First-principles data

Ir5Nb3(100) surface in Amm2; RPA, on RPBE's structures; ΔE_ads of CO at the RPA level: -1.77 eV
Ir2TaMg2(001) surface in I4/mmm, sites: 2; RPA, on RPBE's structures; ΔE_ads of CO at the RPA level: -0.12 eV